Simulation summary

With MACE-MPA-0+D3(BJ) (machine-learned potential), we obtain for Mg2Zn4In3GaO12 (space group Pm) a transverse sound velocity vt of the polycrystalline aggregate of 2.576 km/s and a Debye characteristic temperature from elastic data of 371.4 K.

With DFT (LDA), we obtain for a (001) slab of monteponite (cadmium oxide) (7.1 Å film) (remark: doubtful: it includes the strain energy of another functional's geometry) a surface formation energy of 0.90 J m-2. Experiment gives CdO (Fm-3m) a mean surface energy of 0.5 J/m² (rough surface enthalpy from heat of dissolution of powder, heat of solution calorimetry).

With DFT-PBEsol, we obtain for Hf2FePtSb2 (space group I-42d) (remark: doubtful) an effective mass of electrons of 1.83 m_0.

Calculations on a (010) slab of Ag2NiGaF8 (space group Cmmm) (11.1 Å film) with DFT-PBEsol yield a net magnetization of 0.11 Bohr magnetons per atom.

Calculations on a neutral scandium vacancy (V_{Sc}) (site 1 of 5) in MgSc14Hf (space group P4/mmm) (32-atom cell) with r2SCAN+SOC yield an electronic DOS in a window of about ±0.4 eV centered on the Fermi energy of 1.629 states/eV per atom.

With PET-OMAD-S (machine-learned potential), we obtain for BaSrCd2Hg2 (space group Imm2) an atomic volume of 27.5 Å3/atom.

Calculations on a (001) slab of rubidium permanganate (space group Pnma) (3.8 Å film) with hybrid DFT (HSE06) yield an ionisation energy of 8.40 eV.

Calculations on the (010) surface of LuHOSe (space group P21/m) (7.8 Å film) with hybrid DFT (HSE06) yield an ionisation energy of 5.59 eV.